Simulation summary

Crystal, Symmetry, Theory, Formation enthalpy [eV/atom]
tetragonal CaPtO2, P4/mbm, r2SCAN, -1.8
ZrTi2Ni3As, Cmcm, r2SCAN, -0.5
hexagonal TaCo3B2, P6_3/mmc, r2SCAN, -0.4
tetragonal W3Pb, P4/nmm, r2SCAN, 0.1